Calculations on the Hfᵢ⁰ defect in HfVBr₆ (P3̄1m, #162) (vs. pure elements, 24 atoms/cell) with vdW-DF-C09 yield a ΔEf of 1.45 eV.
With DFT-PBEsol, we obtain for the V_Zr⁰ defect in Zr₄AlAs (P4/mcc, #124) (vs. pure elements, 24 atoms/cell) a ΔEf of 3.64 eV.